Calculated properties

Task: estimate the PBE+D4 result for a (110)-oriented surface of aluminum antimonide (AlSb) in F-43m, no. 216 (8.7-Å-thick slab) (remark: doubtful: it includes the strain energy of another functional's geometry).
Answer: surface energy 0.7 J/m2

Task: estimate the PBEsol result for a (11-20)-oriented surface of AlCTa2 in R-3m, no. 166 (9.2-Å-thick slab).
Answer: surface energy 2.8 J/m2

Q: What does PET-OMAD-S (machine-learned potential) give for a (100)-oriented surface of lutetium osmium silicide (LuOs2Si2) in I4/mmm, no. 139 (8.2-Å-thick slab)?
A: The surface energy is 2.5 J/m2.

Task: estimate the PET-OMat-S (machine-learned potential) result for the (100) surface of CuIn2PS2 in I-4m2 (4.0 Å film).
Answer: surface energy 0.4 J/m2

Q: What does PBEsol give for a (11-20)-oriented surface of ordered AlAs0.5Sb0.5 in R3m, no. 160 (4.2-Å-thick slab)?
A: The surface energy is 0.6 J/m2.

Task: estimate the PBEsol result for a (100)-oriented surface of ordered W0.5Mo0.5Si2 in C2/m, no. 12 (15.7-Å-thick slab).
Answer: surface energy 2.7 J/m2

Task: estimate the LDA result for the (11-20) surface of ilmenite-type MgSnO3 in R-3 (7.9 Å film).
Answer: surface energy 1.8 J/m2

Q: What does PBEsol give for a (001)-oriented surface of wulfenite (MoO4Pb) in I41/a, no. 88 (12.0-Å-thick slab)?
A: The surface energy is 0.3 J/m2.

As measured, Au (fcc, Fm-3m) has a mean surface energy of 1.4 J/m² (solid surface tension).
Q: What does PBEsol give for a (110)-oriented surface of body-centered cubic Au (9.2-Å-thick slab)?
A: The surface energy is 1.0 J/m2.

Task: estimate the PET-OMAD-S (machine-learned potential) result for a (010)-oriented surface of C2CaMgN4 in C2/m, no. 12 (8.6-Å-thick slab).
Answer: surface energy 0.6 J/m2

Task: estimate the PBE result for a (010)-oriented surface of tantalum titanium oxide (TaTiO4) in Cmmm, no. 65 (13.6-Å-thick slab).
Answer: surface energy 0.4 J/m2

Task: estimate the PBEsol result for a (11-20)-oriented surface of WC-type NV (5.5-Å-thick slab) (remark: doubtful: it includes the strain energy of another functional's geometry).
Answer: surface energy 3.5 J/m2

Task: estimate the LDA result for a (11-20)-oriented surface of ordered Ga0.5Sc0.5N in R3m, no. 160 (5.0-Å-thick slab) (remark: doubtful: it includes the strain energy of another functional's geometry).
Answer: surface energy 1.8 J/m2

Task: estimate the EAM (force field) result for a (100)-oriented surface of Fe-Pt-Pd compound Fe2PtPd in I4/mmm, no. 139 (5.7-Å-thick slab).
Answer: surface energy 2.2 J/m2

Q: What does PBE give for a (110)-oriented surface of osbornite (NTi) (7.5-Å-thick slab)?
A: The surface energy is 2.7 J/m2.

Q: What does PET-MAD-S 1.6 (machine-learned potential) give for a (100)-oriented surface of ordered AlP0.6As0.4 in Imm2, no. 44 (7.9-Å-thick slab)?
A: The surface energy is 0.9 J/m2.

When Y2O3 (cubic, Ia-3) is measured, the mean surface energy is 1.66 J/m² (surface enthalpy).
Task: estimate the LDA result for the (0001) surface of A-type Y2O3 in P-3m1 (5.8 Å film) (remark: doubtful: it includes the strain energy of another functional's geometry).
Answer: surface energy 1.1 J/m2

Q: What does PET-OMAD-S (machine-learned potential) give for a (10-10)-oriented surface of Bi-Pd compound BiPd in P63/mmc, no. 194 (11.2-Å-thick slab)?
A: The surface energy is 0.7 J/m2.

Q: What does PBEsol give for a (010)-oriented surface of Nb-W compound NbW in Cmmm, no. 65 (13.5-Å-thick slab)?
A: The surface energy is 2.9 J/m2.

Task: estimate the PBEsol result for a (110)-oriented surface of cubic NZr (6.5-Å-thick slab) (remark: doubtful: it includes the strain energy of another functional's geometry).
Answer: surface energy 2.9 J/m2

Q: What does PBE give for a (11-20)-oriented surface of AsIn3PSb in P3m1, no. 156 (4.4-Å-thick slab) (remark: doubtful: it includes the strain energy of another functional's geometry)?
A: The surface energy is 0.3 J/m2.

Q: What does MACE-MPA-0 (machine-learned potential) give for a (100)-oriented surface of ordered Mg0.75Zn0.25O in I4/mmm, no. 139 (6.4-Å-thick slab)?
A: The surface energy is 0.8 J/m2.

Q: What does PET-OMat-S+D3(BJ) (machine-learned potential) give for the (010) surface of Ga3AlP2As2 in Cm (5.9 Å film)?
A: The surface energy is 1.0 J/m2.

Experiment gives Pd (fcc, Fm-3m) a mean surface energy of 2.1 J/m².
Q: What does PBE give for a (001)-oriented surface of fcc Pd (17.7-Å-thick slab)?
A: The surface energy is 1.5 J/m2.

Task: estimate the WC result for a (001)-oriented surface of tungsten molybdenum silicide (W2MoSi6) in C222, no. 21 (13.2-Å-thick slab) (remark: doubtful: it includes the strain energy of another functional's geometry).
Answer: surface energy 2.3 J/m2

Task: estimate the PBE result for a (110)-oriented surface of CNNbZr in P4/mmm, no. 123 (6.9-Å-thick slab).
Answer: surface energy 1.3 J/m2

Q: What does PBE give for a (110)-oriented surface of titanium tin selenide (TiSnSe4) in Imma, no. 74 (10.4-Å-thick slab) (remark: doubtful: it includes the strain energy of another functional's geometry)?
A: The surface energy is 0.2 J/m2.

As measured, O2Zr (monoclinic, P21/c) has a mean surface energy of 1.9 J/m² (surface enthalpy, derived from experimental data).
Q: What does PBEsol give for a (001)-oriented surface of orthorhombic-II O2Zr (12.9-Å-thick slab)?
A: The surface energy is 1.2 J/m2.

Task: estimate the PET-OMat-S (machine-learned potential) result for a (100)-oriented surface of niobium rhenium silicide (NbReSi4) in C2/m, no. 12 (15.9-Å-thick slab).
Answer: surface energy 1.8 J/m2

Task: estimate the LDA result for a (100)-oriented surface of Al2As3Ga3P2 in Imm2, no. 44 (8.0-Å-thick slab) (remark: doubtful: it includes the strain energy of another functional's geometry).
Answer: surface energy 0.9 J/m2

Q: What does BLYP give for the (010) surface of ZrP2 in Pnma (5.2 Å film) (remark: doubtful: it includes the strain energy of another functional's geometry)?
A: The surface energy is 0.8 J/m2.

Q: What does revPBE give for a (11-20)-oriented surface of ordered Mg0.5Zn0.5O in P3m1, no. 156 (6.5-Å-thick slab) (remark: doubtful: it includes the strain energy of another functional's geometry)?
A: The surface energy is 1.2 J/m2.